compound  space group  theory  shear modulus [GPa]  Young's modulus [GPa]
tantalum diselenide (TaSe2)  P-3  r2SCAN+rVV10  28  69